Computed values

| crystal | symmetry | case | theory | remark | result |
|---|---|---|---|---|---|
| Bi2CoAlO6 | Pmm2 | neutral O vacancy (next to 1 Al), 30-atom cell | rev-vdW-DF2 | not the ground state | calculated gap between the highest occupied and lowest unoccupied levels 0.000 eV |
| SnGeO4 | Cmmm | neutral Sn vacancy, 24-atom cell | HSE06 | - | calculated gap between the highest occupied and lowest unoccupied levels 0.000 eV; total spin magnetic moment of the cell 4 μ_B; largest on-site spin moment 0.527 μ_B |
| In2Ga3As5 | Cm, no. 8 | substitutional cadmium on the indium site (site 2 of 2), 1 out of 6 | revPBE | - | calculated gap between the highest occupied and lowest unoccupied levels 0.000 eV |
| GaB5As6 | Cm, no. 8 | neutral arsenic vacancy (site 4 of 6), 36-atom supercell | r²SCAN | - | calculated gap between the highest occupied and lowest unoccupied levels 0.000 eV |
| In3GaAlN5 | R3m, no. 160 | substitutional germanium on the gallium site, 1 out of 4 | revTPSS | - | calculated gap between the highest occupied and lowest unoccupied levels 0.000 eV |
| K2Ga3 | I4/mmm, no. 139 | substitutional mercury on the gallium site (4-fold site), with 16.7% mercury | GGA-PBE | - | calculated gap between the highest occupied and lowest unoccupied levels 0.000 eV |
| Bi3V3N8 | Pm, no. 6 | - | LDA | - | calculated gap between the highest occupied and lowest unoccupied levels 0.000 eV |
| Na2Cu4S3 | C2/m, no. 12 | - | optB88-vdW | - | calculated gap between the highest occupied and lowest unoccupied levels 0.000 eV |
| GeSi7 | I-42m, no. 121 | neutral silicon vacancy (site 3 of 3), 32-atom supercell | GGA-PBE | - | calculated gap between the highest occupied and lowest unoccupied levels 0.000 eV |
| Al3NPAs | P3m1, no. 156 | substitutional germanium on the arsenic site (site 2 of 2), 1 out of 8 | GGA-PBE | doubtful: the moment doesn't fit the electron count, so bands are partly filled on this k-mesh | calculated gap between the highest occupied and lowest unoccupied levels 0.000 eV |
| SnPb2Si3Ge6 | P31m, no. 157 | - | r²SCAN | - | calculated gap between the highest occupied and lowest unoccupied levels 0.000 eV |
| PbSiAs2 | R3m, no. 160 | substitutional indium on the silicon site, ε_biaxial = -1.5%, strain plane (0001) in the ordered-cell basis, doping level 1/7 | LDA | - | calculated gap between the highest occupied and lowest unoccupied levels 0.000 eV |
| BiSb3Se3Te3 | Cm, no. 8 | - | LDA | - | calculated gap between the highest occupied and lowest unoccupied levels 0.146 eV |
| GaAl5As6 | Pmm2, no. 25 | neutral arsenic vacancy (site 2 of 4), 24-atom supercell | GGA-PBE | - | calculated gap between the highest occupied and lowest unoccupied levels 0.000 eV |
| CdHg3Te4 | Pmm2 | - | PBE+D3 | - | calculated gap between the highest occupied and lowest unoccupied levels 0.000 eV |
| rock-salt YN | - | substitutional hafnium on the yttrium site, 1 out of 16 | GGA-PBEsol | - | calculated gap between the highest occupied and lowest unoccupied levels 0.000 eV |
| CdHgSeTe | P3m1 | Al substituting for Cd, 1 in 9 | r²SCAN | - | calculated gap between the highest occupied and lowest unoccupied levels 0.000 eV |
| hexagonal Na3Bi | P63/mmc, no. 194 | neutral sodium vacancy, 24-atom supercell | r²SCAN+D4 | doubtful: the moment doesn't fit the electron count, so bands are partly filled on this k-mesh | calculated gap between the highest occupied and lowest unoccupied levels 0.000 eV |
| CdHgS2 | P3m1, no. 156 | substitutional bromine on the sulfur site (next to 3 Cd and 1 Hg), with 25% bromine | PBE+SOC | - | calculated gap between the highest occupied and lowest unoccupied levels 0.000 eV |
| InAlAsBi | R3m, no. 160 | - | r²SCAN | - | calculated gap between the highest occupied and lowest unoccupied levels 0.000 eV |
| GeSb2SeTe3 | R3m, no. 160 | - | LDA | - | calculated gap between the highest occupied and lowest unoccupied levels 0.192 eV |
| SnTe | R-3m, no. 166 | neutral tellurium antisite on the tin site, (0001)-oriented, in-plane biaxial strain of +0.75%, supercell size 32 atoms | GGA-PBEsol | - | calculated gap between the highest occupied and lowest unoccupied levels 0.000 eV |
| Sn3SeTe2 | P-3m1, no. 164 | substitutional arsenic on the selenium site, in-plane biaxial strain of -0.75%, (0001) orientation (pseudocubic {111}), 1-in-4 substitution | GGA-PBE | - | calculated gap between the highest occupied and lowest unoccupied levels 0.000 eV |
| MoSeS | P-3m1, no. 164 | neutral molybdenum antisite on the sulfur site, (0001) biaxial strain ε = +3.6% (indexed on the ordered crystal's axes), 24 atoms per cell | rev-vdW-DF2 | doubtful: the cells may differ in a second way, such as a distortion that only some of them made, so their differences needn't come from the stated change | calculated gap between the highest occupied and lowest unoccupied levels 0.000 eV |
| SiGe3O8 | C2 | Cl substituting for O (site 2 of 4), 12.5% Cl | HSE06 | - | calculated gap between the highest occupied and lowest unoccupied levels 1.859 eV; total spin magnetic moment of the cell 1 μ_B; largest on-site spin moment 0.361 μ_B |
| L12 Pd3Sn | - | substitutional antimony on the tin site, 1 out of 8 | r²SCAN | - | calculated gap between the highest occupied and lowest unoccupied levels 0.000 eV |
| LaCu2InO4 | C2/m | N substituting for O (2-fold site), under +2% of biaxial strain in the (001) plane (on the ordered crystal's own axes), 6.25% N | HSEsol | - | calculated gap between the highest occupied and lowest unoccupied levels 1.450 eV; total spin magnetic moment of the cell 1 μ_B; largest on-site spin moment 0.439 μ_B |
| WMoS2Te2 | P-6m2 | - | HSE03 | - | calculated gap between the highest occupied and lowest unoccupied levels 0.000 eV |
| Pb2SeTe | R-3m, no. 166 | neutral interstitial tellurium, 28-atom supercell | LDA | - | calculated gap between the highest occupied and lowest unoccupied levels 0.062 eV |
| K5CuSb2 | R-3m, no. 166 | substitutional tin on the antimony site, ε_biaxial = +1.2%, strain plane (0001) in the ordered-cell basis, doping level 1/8 | HSE06 | - | calculated gap between the highest occupied and lowest unoccupied levels 0.523 eV; total spin magnetic moment of the cell 1 μ_B; largest on-site spin moment 0.236 μ_B |
| InGa3Al2N6 | P-4m2, no. 115 | substitutional mercury on the indium site, 1 out of 4 | HSE06 | - | calculated gap between the highest occupied and lowest unoccupied levels 0.000 eV; largest on-site spin moment 0.212 μ_B |
| Mg2Zn4S3Te3 | P3m1, no. 156 | substitutional antimony on the sulfur site (site 2 of 3), 1 out of 9 | PBE0 | - | calculated gap between the highest occupied and lowest unoccupied levels 0.000 eV |